* K2AuBr4 in P4/mmm, tetragonal, potassium-site rubidium, substitution level 1/8: optPBE-vdW (remark: doubtful: it includes the strain energy of another functional's geometry) substitutional energy -0.03 eV
* SrCa2Cu2 in P4/mbm, Y substituting for Sr, 1 in 6: r²SCAN+SOC (remark: doubtful: it includes the strain energy of another functional's geometry) substitutional energy -0.26 eV
* wurtzite-stannite Cu2HgSiS4, mercury-site platinum, substitution level 1/4: optB86b-vdW (remark: doubtful: it includes the strain energy of another functional's geometry) substitutional energy 1.06 eV
* NaO (sodium peroxide) in P63/mmc, hexagonal, oxygen-site nitrogen, substitution level 1/16: hybrid DFT (HSE06) (remark: doubtful: it includes the strain energy of another functional's geometry) substitutional energy 3.63 eV
* Ca2Mg9La in C2/m, Zn substituting for Mg (site 3 of 3), 1 in 27: hybrid DFT (HSE06) substitutional energy -0.16 eV
* delafossite LaCuO2 in R-3m, rhombohedral, lanthanum-site sodium, substitution level 1/8: r²SCAN+D3(BJ) (remark: doubtful: it includes the strain energy of another functional's geometry) substitutional energy 7.42 eV
* YWN3 in Pm, monoclinic, nitrogen-site silicon (site 2 of 3), substitution level 1/21: DFT (r2SCAN) substitutional energy 3.11 eV
* TiMnTe4 in P-3m1, trigonal, tellurium-site antimony (next to 3 Ti), substitution level 1/16: rVV10 substitutional energy 0.94 eV
* Ruddlesden-Popper strontium orthotitanate in I4/mmm, tetragonal, titanium-site copper, substitution level 1/5: DFT (r2SCAN) substitutional energy 9.96 eV
* Y2PtSi3 in P6/mmm, hexagonal, yttrium-site titanium (next to 12 Si), substitution level 1/8: DFT (LDA) (remark: doubtful: it includes the strain energy of another functional's geometry) substitutional energy 2.14 eV
* La3Te2S in P-3m1, trigonal, tellurium-site bromine, substitution level 1/8: hybrid DFT (HSE06) substitutional energy 0.69 eV
* Fe3B2 in P4/mbm, Mn substituting for Fe (4-fold site), 1 in 24: PET-OMat-S (machine-learned potential) substitutional energy 0.03 eV
* Cd2Zn5S7 in R3m, I substituting for S (site 5 of 7), 1 in 21: vdW-DF-C09 (remark: doubtful: it includes the strain energy of another functional's geometry) substitutional energy 2.19 eV
* Hf3N2O3 in Cmc21, orthorhombic, nitrogen-site carbon (3-fold site), substitution level 1/8: PET-OMat-S (machine-learned potential) substitutional energy 4.17 eV
* Cu2InAlS4 in I-42m, Zn substituting for Cu, 1 in 8: PET-OMAD-S (machine-learned potential) substitutional energy -0.17 eV
* rock salt indium monoselenide, indium-site tungsten, substitution level 1/16: MS1 (remark: doubtful: it includes the strain energy of another functional's geometry) substitutional energy 1.74 eV